Calculations on tetragonal barium copper silver antimonide BaCuAgSb2 [I-4m2] with r²SCAN+rVV10 yield a formation enthalpy of -0.51 eV atom⁻¹.